{"compound": "Na2SO4-V", "method": "PBE+D3(BJ)", "calculated band gap E_g [eV]": 5.54}